Simulation summary

r2SCAN+rVV10 run on a-ZrAlYOxNy (Zr:Al:Y = 57:27:16, O:N = 90:10) (remark: a learned potential made the glass) finished: ρ = 5.08 g/cm^3
r2SCAN+rVV10 run on a-Al0.5Y0.38Zr0.12O1.56 (remark: a learned potential made the glass) finished: isochoric specific heat capacity from harmonic phonons at 100 K = 0.201 J g⁻¹ K⁻¹, isochoric specific heat capacity from harmonic phonons at 150 K = 0.321 J g⁻¹ K⁻¹, isochoric specific heat capacity from harmonic phonons at 200 K = 0.419 J g⁻¹ K⁻¹, isochoric specific heat capacity from harmonic phonons at 250 K = 0.494 J g⁻¹ K⁻¹, isochoric specific heat capacity from harmonic phonons at 300 K = 0.550 J g⁻¹ K⁻¹, isochoric specific heat capacity from harmonic phonons at 400 K = 0.625 J g⁻¹ K⁻¹
r2SCAN+rVV10 run on a-In0.54Al0.25W0.12Zn0.09O1.635 (remark: a learned potential made the glass; this method failed its lab check; its conductivities tend to be low) finished: Allen–Feldman (AF) thermal conductivity at T = 300 K = 0.700 W/m·K, heat diffusivity at 300 K = 0.290 mm²/s
HSE run on a-La–Si–O (18.2 at.% La, 18.2 at.% Si and 63.6 at.% O), interstitial carbon (remark: this method missed its lab check; a learned potential made the glass) finished: 1σ site-to-site variation in the vertical trap level above EV, charge state change -4 to -3 = 0.41 eV
r2SCAN+rVV10 run on a-Sn0.5Zn0.34Al0.16O1.58 (remark: a learned potential made the glass) finished: ρ = 5.91 g/cm^3
r2SCAN+rVV10 run on a-AlHfSiOxNy (Al:Hf:Si = 70:18:12, O:N = 50:50) (remark: a learned potential made the glass) finished: isochoric specific heat capacity from harmonic phonons at 500 K = 0.651 J g⁻¹ K⁻¹, isochoric specific heat capacity from harmonic phonons at 600 K = 0.685 J g⁻¹ K⁻¹
r2SCAN with HSE06's shift run on a-Hf0.58Al0.16La0.13Ti0.13O1.855 (remark: a learned potential made the glass) finished: calculated optical band gap Eg from the Tauc plot = 4.368 eV, real part of the refractive index at 633 nm = 2.060
r2SCAN+rVV10 run on amorphous Bi63Nb25Al12 oxide (remark: a learned potential made the glass) finished: glass-limit thermal conductivity at 300 K from Cahill's formula = 0.56 W/m·K, Cahill-Pohl lower limit to the thermal conductivity at high T = 0.59 W/m·K, P-wave velocity VP = 3.14 km s⁻¹, transverse speed of sound = 1.77 km s⁻¹
r2SCAN+rVV10 run on a-Al0.4Hf0.36Ta0.24O1.92 (remark: a learned potential made the glass; this method failed its lab check; its conductivities tend to be low) finished: AF thermal conductivity at 600 K = 1.02 W/m·K
r2SCAN+rVV10 run on amorphous Sb5Se61S34 (remark: a learned potential made the glass; this method failed its lab check; its conductivities tend to be low) finished: AF thermal conductivity at 600 K = 0.131 W/m·K
HSE run on a-Zr–Si–O (16.7 at.% Zr, 16.7 at.% Si and 66.7 at.% O), chlorine-for-oxygen substitution, mean over sites, Fermi level at the valence band's top, against Cl2 molecules and O2 molecules (remark: this method failed its lab check; a learned potential made the glass; the carrier often lies away from the defect) finished: E_f (q = -1) = 8.46 eV
r2SCAN+rVV10 run on a-TeO2–Li2O–Nb2O5 (80 mol% TeO2, 10 mol% Li2O, 10 mol% Nb2O5) (remark: a learned potential made the glass) finished: isochoric specific heat capacity from harmonic phonons at 100 K = 0.196 J g⁻¹ K⁻¹, isochoric specific heat capacity from harmonic phonons at 150 K = 0.277 J g⁻¹ K⁻¹, isochoric specific heat capacity from harmonic phonons at 200 K = 0.338 J g⁻¹ K⁻¹, isochoric specific heat capacity from harmonic phonons at 250 K = 0.383 J g⁻¹ K⁻¹, isochoric specific heat capacity from harmonic phonons at 300 K = 0.417 J g⁻¹ K⁻¹, isochoric specific heat capacity from harmonic phonons at 400 K = 0.460 J g⁻¹ K⁻¹
r2SCAN+rVV10 run on a-LaSiAlOxNy (La:Si:Al = 59:36:5, O:N = 79:21) (remark: a learned potential made the glass) finished: electronic dielectric constant εel = 3.95, relative permittivity εr (static) = 20.0
r2SCAN+rVV10 run on amorphous C67H33 at 2.518 g/cm³ (remark: a learned potential made the glass; the glass is under strong stress) finished: isochoric specific heat capacity from harmonic phonons at 500 K = 1.46 J g⁻¹ K⁻¹, isochoric specific heat capacity from harmonic phonons at 600 K = 1.71 J g⁻¹ K⁻¹
r2SCAN with HSE06's shift run on a-Ge0.16Si0.4Te0.44 (remark: a learned potential made the glass; this method failed a lab check: Tauc gap, between like materials) finished: calculated optical band gap Eg from the Tauc plot = 0.694 eV
HSE run on a-Sc–O (40 at.% Sc and 60 at.% O), interstitial carbon, mean over sites (remark: this method failed its lab check; a learned potential made the glass) finished: effective correlation energy U for charge state -3 = -0.80 eV
r²SCAN run on a-Hf0.74Lu0.18Ti0.08O1.91 (remark: a learned potential made the glass) finished: DC dielectric constant = 22.016
r²SCAN run on amorphous Fe0.3Ni0.3Co0.28Zr0.12 alloy (remark: a learned potential made the glass) finished: isochoric specific heat capacity from harmonic phonons at 500 K = 0.393 J g⁻¹ K⁻¹, isochoric specific heat capacity from harmonic phonons at 600 K = 0.396 J g⁻¹ K⁻¹
r2SCAN+rVV10 run on a-Si–N (72 at.% Si and 28 at.% N, 2.377 g/cm3) (remark: a learned potential made the glass) finished: mean Born effective charge (BEC) on nitrogen atoms = -3.17 e, mean Born effective charge (BEC) on silicon atoms = 1.23 e
r2SCAN+rVV10 run on a-Al0.67Hf0.33O1.665 (remark: a learned potential made the glass) finished: mean Born effective charge (BEC) on aluminum atoms = 2.87 e, mean Born effective charge (BEC) on hafnium atoms = 4.62 e, mean Born effective charge (BEC) on oxygen atoms = -2.08 e
r2SCAN+rVV10 run on amorphous Si81H19 at 2.291 g/cm³ (remark: a learned potential made the glass) finished: isochoric specific heat capacity from harmonic phonons at 100 K = 0.306 J g⁻¹ K⁻¹, isochoric specific heat capacity from harmonic phonons at 150 K = 0.474 J g⁻¹ K⁻¹, isochoric specific heat capacity from harmonic phonons at 200 K = 0.609 J g⁻¹ K⁻¹, isochoric specific heat capacity from harmonic phonons at 250 K = 0.708 J g⁻¹ K⁻¹, isochoric specific heat capacity from harmonic phonons at 300 K = 0.779 J g⁻¹ K⁻¹, isochoric specific heat capacity from harmonic phonons at 400 K = 0.869 J g⁻¹ K⁻¹
r²SCAN run on a-Al0.45Ge0.39B0.16O1.695 (remark: a learned potential made the glass) finished: DC dielectric constant = 7.397
HSE run on a-Ta–O (28.6 at.% Ta and 71.4 at.% O), copper-for-tantalum substitution, mean over sites (remark: this method failed its lab check; a learned potential made the glass) finished: trap level Et − Ev (2-/3-) = 1.62 eV, trap depth Ec − Et (2-/3-) = 3.26 eV, trap level Et − Ev (3-/4-) = 4.09 eV, trap depth Ec − Et (3-/4-) = 0.79 eV, trap level Et − Ev (-/3-) = 1.94 eV, trap depth Ec − Et (-/3-) = 2.94 eV
r2SCAN+rVV10 run on amorphous Si36Ca35Al29 oxide (remark: a learned potential made the glass; this method failed its lab check; its conductivities tend to be low) finished: Allen–Feldman (AF) thermal conductivity at T = 300 K = 0.931 W/m·K, heat diffusivity at 300 K = 0.444 mm²/s
r²SCAN run on amorphous Nb–Si alloy (70 at.% Nb and 30 at.% Si) (remark: a learned potential made the glass) finished: isochoric specific heat capacity from harmonic phonons at 500 K = 0.327 J g⁻¹ K⁻¹, isochoric specific heat capacity from harmonic phonons at 600 K = 0.331 J g⁻¹ K⁻¹
r2SCAN+rVV10 run on a-SiOxNy (O:N = 41:59) (remark: a learned potential made the glass) finished: isochoric specific heat capacity from harmonic phonons at 500 K = 0.961 J g⁻¹ K⁻¹, isochoric specific heat capacity from harmonic phonons at 600 K = 1.03 J g⁻¹ K⁻¹
r2SCAN+rVV10 run on a-In0.17Ge0.22Te0.61 (remark: a learned potential made the glass) finished: isochoric specific heat capacity from harmonic phonons at 100 K = 0.178 J g⁻¹ K⁻¹, isochoric specific heat capacity from harmonic phonons at 150 K = 0.199 J g⁻¹ K⁻¹, isochoric specific heat capacity from harmonic phonons at 200 K = 0.207 J g⁻¹ K⁻¹, isochoric specific heat capacity from harmonic phonons at 250 K = 0.212 J g⁻¹ K⁻¹, isochoric specific heat capacity from harmonic phonons at 300 K = 0.214 J g⁻¹ K⁻¹, isochoric specific heat capacity from harmonic phonons at 400 K = 0.217 J g⁻¹ K⁻¹
r2SCAN+rVV10 run on a-Ta0.68Hf0.32O2.34 (remark: a learned potential made the glass) finished: glass-limit thermal conductivity at 300 K from Cahill's formula = 0.75 W/m·K, Cahill-Pohl lower limit to the thermal conductivity at high T = 0.81 W/m·K, P-wave velocity VP = 4.00 km s⁻¹, transverse speed of sound = 2.19 km s⁻¹
r2SCAN+rVV10 run on a-B0.58Ge0.18Si0.18Zn0.06O1.65 (remark: a learned potential made the glass; the cells have voids) finished: isochoric specific heat capacity from harmonic phonons at 500 K = 0.912 J g⁻¹ K⁻¹, isochoric specific heat capacity from harmonic phonons at 600 K = 0.979 J g⁻¹ K⁻¹
r2SCAN+rVV10 run on a-Ge0.29Se0.71 (remark: a learned potential made the glass) finished: ρ = 4.09 g/cm^3
r2SCAN+rVV10 run on amorphous Zr53Al47 oxide (remark: a learned potential made the glass) finished: mean Born effective charge (BEC) on aluminum atoms = 2.99 e, mean Born effective charge (BEC) on oxygen atoms = -2.28 e, mean Born effective charge (BEC) on zirconium atoms = 4.94 e
r2SCAN+rVV10 run on a-C-H (14 at.% H, balance C, 2.165 g/cm3) (remark: a learned potential made the glass) finished: isochoric specific heat capacity from harmonic phonons at 500 K = 1.36 J g⁻¹ K⁻¹, isochoric specific heat capacity from harmonic phonons at 600 K = 1.55 J g⁻¹ K⁻¹